DFT results

r2SCAN, from the optical spectrum run on Dy2Ni2Sn in P4/mbm finished: conduction-electron plasma energy = 4.07 eV
r2SCAN, from the optical spectrum run on Nb2ZrC3 in Immm finished: conduction-electron plasma energy = 6.11 eV
r2SCAN, from the optical spectrum run on ZnTiHfN in Cmcm finished: conduction-electron plasma energy = 3.46 eV
r2SCAN, from the optical spectrum run on Nb4Ni4Si7 in I4/mmm finished: conduction-electron plasma energy = 2.26 eV
r2SCAN, from the optical spectrum run on Rh3Sr4C5 in C2/m finished: conduction-electron plasma energy = 2.06 eV
r2SCAN, from the optical spectrum run on Hf2NbMn3 in Amm2 finished: conduction-electron plasma energy = 1.51 eV
r2SCAN, from the optical spectrum run on Sc3TeSe3 in I4_132 finished: conduction-electron plasma energy = 2.33 eV
r2SCAN, from the optical spectrum run on Ir5TiSc2B2 in P4/mbm finished: conduction-electron plasma energy = 3.46 eV
r2SCAN, from the optical spectrum run on ZrCoSi in Pnma finished: conduction-electron plasma energy = 1.86 eV
r2SCAN, from the optical spectrum run on Sc5Bi4Te in I4/m finished: conduction-electron plasma energy = 3.05 eV
r2SCAN, from the optical spectrum run on Pt3Pr3Sb4 in I-43d finished: conduction-electron plasma energy = 1.47 eV
PBEsol, from the optical spectrum run on B19 IrW, wavelength: 555, thickness: 200 finished: conduction-electron plasma energy = 6.68 eV
r2SCAN, from the optical spectrum run on Co3Sc2Si in P6_3/mmc finished: conduction-electron plasma energy = 2.19 eV
r2SCAN, from the optical spectrum run on Al3Mn in I4/mmm finished: conduction-electron plasma energy = 3.99 eV
r2SCAN, from the optical spectrum run on AlCuOTe in P4/nmm finished: conduction-electron plasma energy = 4.81 eV
r2SCAN+D4, from the optical spectrum run on Pt3Se4 in R-3m finished: conduction-electron plasma energy = 3.83 eV